Simulation summary

DFT-r2SCAN predicts that V13O16 (I-43m) has an energy above competing phases of 6 meV/atom and a states at Fermi level of 0.27 per eV per atom.

DFT-HSE06 predicts that Ba7Hf4O13(O2)2 (#15) has a calculated band gap of 4.81 eV.

DFT-r2SCAN predicts that CaAgPO4 (#63) has a volume of 12.8 Å³ per atom.

HSE06+D3 predicts that Bi3Al3W2S13 (P312) has a formation energy of -0.73 eV per atom.

r²SCAN, against HSE06's band edges gives a fluorine interstitial defect (F_i) in CoGaAl2O6 (#8) a defect's deepest level, from the nearer band edge of 0.92 eV and a defect's acceptor level, above the valence-band top of 0.92 eV.

r²SCAN+rVV10 predicts that ordered LaAs0.5P0.5 (#166) has a density of 5.58 g/cm³, an energy above competing phases of 2 meV/atom, a cohesive energy of 5.59 eV/atom and a states at Fermi level of 0.02 per eV per atom.

DFT-r2SCAN predicts that the (100) facet of BaHfW2O6 (#38) has an ionization energy of 1.71 eV.

the RPA on formation and cohesion (on r²SCAN's orbitals) predicts that Nb2Ni3Si (#166) has a formation energy by the RPA of -0.42 eV per atom and a cohesive energy by the RPA of 5.61 eV per atom.